Simulation summary

Sr2CoCuN in P4/mmm
functional: r²SCAN + SOC
orbital moments (spins along c, Co): 0.033 μB
orbital moments (spins along a, Co): 0.053 μB

Ti2Pd5Pt5 in C2/m
functional: r2SCAN meta-GGA
electrons per atom (filled shells, Ti 3d): 2.7
band centre from the Fermi level (filled shells, Ti 3d): -2.78 eV
electrons per atom (filled shells, Pd 4d): 9.3
band centre from the Fermi level (filled shells, Pd 4d): -3.01 eV
electrons per atom (filled shells, Pt 5d): 9.0
band centre from the Fermi level (filled shells, Pt 5d): -3.41 eV

TmHg3 in P63/mmc
functional: r2SCAN meta-GGA
interband ε2 (0.5 eV): 108
interband ε2 (0.75 eV): 61
interband ε2 (1 eV): 47
interband ε2 (1.25 eV): 35
interband ε2 (1.5 eV): 27
interband ε2 (2 eV): 13

Sr3GeS4 in Pmn2_1
functional: r²SCAN + SOC
valence spin splitting: 0.00 meV
conduction spin splitting: 0.00 meV
conduction spin splitting coefficient α: 0.07 eV Å